DFT results

| Crystal | Case | Method | Remark | Shortest bond from adsorbate Ta to surface Ta [Å] | Shortest bond from adsorbate Ta to surface Al [Å] | Shortest bond from adsorbate Cl to surface Al [Å] | Longest Ta-Cl bond length within the adsorbate [Å] |
|---|---|---|---|---|---|---|---|
| TaCl4/Al-terminated Al3Ta(110) with an I precoverage of 4.3 nm⁻² | 1.4 nm² of surface per periodic cell | rev-vdW-DF2 | the layer rearranges into a higher form than its reference, and a lower one may exist; an adsorbed state may be short-lived | 2.76 | 2.97 | 2.32 | 2.54 |